Simulation summary

Sn7C in Pm
functional: SevenNet-l3i5 (machine-learned potential)
remark: without LO-TO splitting
highest-frequency Γ mode without LO–TO splitting: 387 cm-1

Ge₈PbSi₃ in P3m1, at 4 GPa
functional: GFN1-xTB (tight binding)
remark: without LO-TO splitting
highest-frequency Γ mode without LO–TO splitting: 409 cm-1

Hg₆S₅Se in R3m
functional: Stillinger-Weber (force field)
remark: without LO-TO splitting
highest-frequency Γ mode without LO–TO splitting: 347 cm-1

Cu₄Ni₂Sb₃Sn₃ in R32, (11-20)-plane biaxial strain: +2%
functional: DFT-r2SCAN
remark: without LO-TO splitting
highest-frequency Γ mode without LO–TO splitting: 219 cm-1